Calculated properties

Crystal, Space group, Theory, Remark, Formation energy [eV/atom]
Mo2Co5Rh, Amm2, MACE-MPA-0 (machine-learned potential), -, -0.05
Ca3 Zn4, Immm, LDA, doubtful: it includes the strain energy of another functional's geometry, -0.22
ordered Ba2Sn0.5Ge0.5P2, P2_1, PET-MAD-S 1.6 (machine-learned potential), -, -1.02
Pt4Se3S, P-1, WC, doubtful: it includes the strain energy of another functional's geometry, -0.18